Calculated properties

HSE06 hybrid DFT run on rhombohedral Cs2LuScS4 (space group R-3m, #166) finished: calculated minimum direct energy gap = 3.529 eV, G_VRH = 29.37 GPa, E_VRH = 72.97 GPa, elastic stiffness coefficient c11 = 88.80 GPa, elastic stiffness coefficient c12 = 25.29 GPa, elastic stiffness coefficient c13 = 24.25 GPa
HISS run on monoclinic Ga2PAs (space group Cm, #8) finished: calculated minimum direct energy gap = 2.401 eV [expt.: GaP0.5As0.5 (alloy, F-43m): smallest direct gap = 2.04 eV (polycrystal, 1e+17 carriers per cm³, 300 K, electroreflectance)]